DFT results

Interstitial Mg in ilmenite-type MgSnO3 (R-3) was studied in r2SCAN with HSE06 band edges (remark: further charges may be stable), where its number of unpaired spins in charge state +2 equals 0.00 and its number of unpaired spins in charge state +1 equals 1. Within r2SCAN with HSE06 band edges, Al vacancy in Al3BC3 (P63cm) (site 6c at 0.35 0 0.89) (remark: further charges may be stable) is found to have a number of unpaired spins in charge state +3 of 0.00, a number of unpaired spins in charge state -1 of 2, a number of unpaired spins in charge state -2 of 1 and a number of unpaired spins in charge state -3 of 0.00. Within r2SCAN with HSE06 band edges, Na vacancy in NaCa2Si3O8(OH) (P-1) (remark: further charges may be stable) is found to have a number of unpaired spins in charge state 0 of 1 and a number of unpaired spins in charge state -1 of 0.00. Interstitial H in Ta3SBr7 (Cm) was studied in r2SCAN+rVV10 with HSE06 band edges, where its number of unpaired spins in charge state +1 equals 0.00, its number of unpaired spins in charge state 0 equals 1 and its number of unpaired spins in charge state -1 equals 0.00.